Task: estimate the HSE result for a defect pair of hafnium replacing aluminum and gallium replacing aluminum in wurtzite AlN (P63mc, no. 186) (energetically preferred configuration in each charge state) (remark: a charge isn't stable at this strain; not checked against measurements).
Answer: thermodynamic transition level ε(+1/0) relative to the valence band maximum under +2% biaxial strain in the (001) plane 4.740 eV

Q: What does HSE give for Ca on Ga's site next to Cd on Ga's site in wurtzite GaN (P63mc) (in its lowest form at each charge) (remark: the spin is unsure; a charge isn't stable at this strain; not checked against measurements)?
A: The thermodynamic transition level ε(+1/0) relative to the valence band maximum under +2% biaxial strain in the (001) plane is -0.018 eV.